Crystal; Symmetry; Theory; Formation energy per atom [eV atom⁻¹]
Sr5LaMg2Ag4; I4/mmm; SevenNet-l3i5 (machine-learned potential); -0.2